Computed values

Zn2SiO4 in I-42d, -2% uniaxial strain along [001]
functional: DFT-PBEsol
remark: without LO-TO splitting
top optical phonon: 916 cm⁻¹

GaSeS in P-1
functional: PET-MAD-S 1.6+D3(BJ) (machine-learned potential)
remark: without LO-TO splitting
top optical phonon: 412 cm⁻¹

Na2Zn2BiAs in P-4m2
functional: DFT-PBEsol
remark: without LO-TO splitting
top optical phonon: 232 cm⁻¹

ZnIn4P4Se in R3m
functional: SevenNet-0 (machine-learned potential)
remark: without LO-TO splitting
top optical phonon: 334 cm⁻¹

SbCr2AlO6 in R3
functional: MACE-MPA-0+D3(BJ) (machine-learned potential)
remark: without LO-TO splitting
top optical phonon: 656 cm⁻¹

Tl2HCl in P4/mmm
functional: DFT (LDA)
remark: without LO-TO splitting
top optical phonon: 153 cm⁻¹

HfCuGa in Pnma
functional: SevenNet-0 (machine-learned potential)
remark: without LO-TO splitting
top optical phonon: 225 cm⁻¹

C4F12O5Sb2 in C2/c, at 2 GPa
functional: HSE06+D3(BJ)
remark: without LO-TO splitting
top optical phonon: 1715 cm⁻¹